DFT results

Compound; Space group; Method; Minimum distance from Cu to its nearest neighbors [Å]; d_max from Cu to its first coordination shell [Å]
thortveitite-type Cu2As2O7; -; DFT (r2SCAN); 1.919; 1.982
CuGaTeS; Cc; hybrid DFT (HSE06); 2.323; 2.612